- melt-quenched amorphous InGaZnO₄ (quench rate 3 K/ps), O atom (bonded to 1 In, 1 Ga and 2 Zn at 1.90 to 2.15 Å), defect-free, quenched sample 8: r2SCAN meta-GGA (remark: such values missed their lab check; a learned potential made the glass) quadrupole coupling C_Q of ¹⁷O 3.02 MHz, field-gradient asymmetry η 0.47